DFT results

Na₂AuTaO₄ in C2/c was studied in HSE06, where its theoretical band gap E_g equals 3.1 eV. Within r²SCAN, Ca₂Zr₃O₈ in R-3m is found to have a ΔE_f of -3.6 eV/atom.